DFT results

We ran PBEsol on HSE06 geometries on Ga on N's site in wurtzite GaN in P63mc (charge +1, spin 3/2, about C3v symmetry, nucleus: Ga with 3 N at 1.92 Å and 1 Ga at 2.34 Å, 2.34 Å from the atom with the most spin) (remark: the isotropic part lacks core polarization) and found that its isotropic hyperfine parameter a(⁶⁹Ga) is 63.0 MHz and its ⁶⁹Ga anisotropic hyperfine parameter b (A∥ = a + 2b) is 22.4 MHz.
We ran DFT-HSE06 on a Mn atom occupying a Ga lattice site in monoclinic Ga₂O₃ (charge +1, spin 3/2, on the Ga site with 6 O at a mean 2.00 Å, about Cs symmetry, nucleus: Ga with 6 O at 1.92 to 2.13 Å, 3.06 Å from the atom with the most spin, mean of 2 alike) (remark: the isotropic part lacks core polarization) and found that its isotropic hyperfine parameter a(⁶⁹Ga) is 17.8 MHz and its ⁶⁹Ga anisotropic hyperfine parameter b (A∥ = a + 2b) is 1.18 MHz.
When a Zn antisite on the In site in InGaZnO₄ in P2/m, no. 10 (Ga and Zn ordered in rows, charge +1, spin 1, on the In site with 6 O at a mean 2.19 Å, about Cs symmetry, nucleus: Ga with 5 O at 1.87 to 2.16 Å, 3.92 Å from the atom with the most spin) is calculated with DFT-HSE06 (remark: the isotropic part lacks core polarization), the isotropic hyperfine parameter a(⁶⁹Ga) is -10.8 MHz and the ⁶⁹Ga anisotropic hyperfine parameter b (A∥ = a + 2b) is -0.21 MHz.